Crystal & Space group & System & Functional & Result \\
\hline
AuK2P & Cmcm & temperature: 600, bands: hse06, carriers: electrons, doping: 19 & AMSET without the carriers' screening of phonons (r²SCAN's bands fitted to HSE06's, with spin-orbit coupling) & n-type carrier mobility at 600 K computed with AMSET 19 cm²/Vs; AMSET electron mobility along the second-best axis at 600 K 8 cm²/Vs; ratio of POP to total scattering rate for electrons in the pristine crystal at T = 600 K 97 %; 1/τ_POP (electrons, pure crystal, 600 K) 260.0 per ps; μn from AMSET at 600 K and 10¹⁹ electrons/cm³ 17 cm²/Vs; electrical conductivity at an electron concentration of 10¹⁹ cm⁻³ and 600 K (AMSET) 28 S/cm \\
filled skutterudite Fe4YP12 & - & - & r²SCAN & ρ 4.87 g/cm³; formation energy with respect to competing phases 31 meV/atom; cohesive energy (E_coh) 4.27 eV/atom; electronic density of states at the Fermi level N(EF) 0.37 per eV per atom \\
Be7MgO8 & P3m1 & - & r²SCAN & bulk elastic modulus 203 GPa \\
NaPbBiTe3 & Imm2 & - & r²SCAN & volume 34 Å³ per atom \\
Al2B3 & R-3m & spin-orbit: if heavy & r²SCAN with the coupling to phonons & Sommerfeld coefficient γ (r2SCAN, SOC-corrected where applicable) 2.88 mJ/(mol K²) \\
Cu3Si2 & R-3c & - & r²SCAN & calculated bandgap energy 0.0 eV \\
AlIn4LiS8 & F-43m & - & r²SCAN with the gap of HSE06, with independent particles & largest principal static electronic refractive index n(0) 2.46; single-oscillator energy E0 6.1 eV \\
AcAs & Fm-3m & temperature: 300, bands: hse06, carriers: holes, doping: 19 & AMSET without the carriers' screening of phonons (r²SCAN's bands fitted to HSE06's, with spin-orbit coupling) & AMSET-predicted Seebeck coefficient α at nh = 10¹⁹ cm⁻³ and T = 300 K 221 μV/K; (S²σ)_max for hole doping (AMSET, T = 300 K) 13.4 μW/(cm K²); maximum p-type power factor along the best axis at 300 K from AMSET 13.4 μW/(cm K²); AMSET peak σS² along the most favorable axis divided by σS² along the least favorable axis at equal p-type doping and 300 K 1.0; maximum p-type thermoelectric figure of merit at 300 K (assumed κL) 0.22 \\